1. Zr₅Zn₂ (I4/mmm), spin-orbit: if heavy: anisotropic Eliashberg theory in r2SCAN superconducting transition temperature from anisotropic Eliashberg theory in r2SCAN, including any correction for spin-orbit coupling 4.8 K
2. NiZnGe (F4̄3m), spin-orbit: if heavy: anisotropic Eliashberg theory in r2SCAN superconducting transition temperature from anisotropic Eliashberg theory in r2SCAN, including any correction for spin-orbit coupling 0.6 K
3. FeCo₃Si₈ (Pm3̄m), spin-orbit: if heavy: anisotropic Eliashberg theory in r2SCAN superconducting transition temperature from anisotropic Eliashberg theory in r2SCAN, including any correction for spin-orbit coupling 5.8 K
4. Ni₂Al₃Si (R3m), spin-orbit: if heavy: anisotropic Eliashberg theory in r2SCAN superconducting transition temperature from anisotropic Eliashberg theory in r2SCAN, including any correction for spin-orbit coupling 0.2 K